First-principles data

Q: What does r²SCAN+rVV10 shifted to the HSE06 gap give for triclinic C9H13ClN2O2 (P-1)?
A: The computed onset above band gap is 0.11 eV, the onset of direct absorption at 10 per μm is 2.75 eV, the direct absorption at 589 nm is 0.00 per μm and the efficiency of an ideal solar cell 0.5 μm thick by direct absorption is 5.9 %.